DFT results

BaSrO2 [R-3m], +0.75% shear strain between [0001] and [11-20]
functional: HSE06@PBE
calculated lowest direct bandgap: 3.992 eV

SiC [P3m1]
functional: r2SCAN
calculated lowest direct bandgap: 3.292 eV
expt.: SiC (cubic, F-43m): smallest direct gap = 6.0 eV (300 K)